Crystal, Symmetry, Method, Computed electronic band gap [eV], experiment
CeAl2, Fd-3m, GGA-PBE, 0.00, "band gap 0 eV (a metal, no gap)"